Simulation summary

Task: estimate the r2SCAN+rVV10 result for orthorhombic Ga2InCl7(100) [Pna21] (Cl-terminated, with Cl, Cl and InGa beneath).
Answer: out-of-plane displacement of outer chlorine atoms (positive away from the slab centre) -0.03 Å

Task: estimate the r²SCAN result for a dilute Pd dopant in orthorhombic Ga2NiY [Cmcm] (remark: it replaces Ni).
Answer: E_sol at the solubility limit 0.17 eV and relaxation volume ΔV_rel 5.9 Å³ per solute atom

Q: What does r2SCAN with HSE06 band edges give for Pd on Ba's site in BaDy2PdO5 [P4/mbm]?
A: The emission FWHM at 300 K for electron capture in charge state 0 is 0.59 eV.

Q: What does HSE give for a substitutionally disordered alloy of (SrxCa1−x)2CuO3 (x = 0.9) [Immm]?
A: The theoretical bandgap energy is 3.13 eV.

Task: estimate the r2SCAN with HSE06 band edges result for an erbium substitutional on zirconium in monoclinic zirconium dioxide [P21/c] (in the growth environment that most promotes this defect) (remark: further charges may be stable).
Answer: formation energy (E_F = E_g/2) -0.01 eV

Task: estimate the HSE result for a nitrogen substitutional on oxygen in monoclinic Rb2Bi2Se3O9F2 [Cm] (2a (0.94, 0, 0.42)).
Answer: trap level E_t − E_v (0/-) 1.51 eV and trap depth E_c − E_t (0/-) 3.02 eV

Q: What does r²SCAN give for tetragonal K2NaN3H6(100) [P42/m] (terminated by half a plane of K, with 2 H beneath, from the bulk band edges)?
A: The electron affinity (EA) is 0.26 eV.

Q: What does r2SCAN+rVV10 with HSE06 band edges give for a selenium substitutional on sulfur in tungstenite (tungsten disulphide) [P63/mmc] (in the growth environment that most promotes this defect)?
A: The formation energy (E_F = E_g/2) is 0.02 eV.

Task: estimate the HSE result for the sodium-sodium pair (Na_Zn–Na_Zn) in zinc-blende ZnS [F-43m].
Answer: defect magnetic moment μ in the q = 0 state 0 μ_B and defect magnetic moment μ in the q = -2 state 0 μ_B

Task: estimate the r2SCAN with HSE06 band edges result for a sulfur self-interstitial in perovskite calcium zirconium sulfide (in the growth environment that most promotes this defect).
Answer: formation energy (E_F = E_g/2) 1.43 eV

Q: What does HSE give for triclinic C8H7BaNO5 [P-1]?
A: The theoretical energy band gap of an isolated layer is 4.06 eV.

Task: estimate the r2SCAN with HSE06 band edges result for an oxygen monovacancy in corundum-type indium(III) oxide (remark: further charges may be stable).
Answer: emission bandwidth at 300 K for hole capture by a center of charge +1 0.52 eV

Task: estimate the r2SCAN+rVV10 with HSE06 band edges result for hydrogen at an interstitial site in rhombohedral In4CdP4Se [R3m] (remark: further charges may be stable).
Answer: trap level E_t − E_v (+/-) 1.17 eV and trap depth E_c − E_t (+/-) 0.08 eV

Task: estimate the r2SCAN+rVV10 result for alpha-MoO3 [Pnma].
Answer: energy above the hull (EAH) 24 meV/atom, cohesive energy per atom 5.71 eV atom⁻¹ and ρ_calc 4.83 g cm⁻³
Experiment gives MoO3 (Pnma) a cohesive energy of 5.5367 eV per atom (rhombic, 0 K) and a density of 4.72 g/cm³ (molybdite).

Task: estimate the r²SCAN result for orthorhombic CrLa2N4(001) [Pnma] (La-terminated, with 2 N beneath).
Answer: γ_surf 0.93 J/m²

Task: estimate the r2SCAN+rVV10 result for tetragonal BeNH (beryllium imide) [P4/nmm].
Answer: average volume per atom 7.1 Å³/atom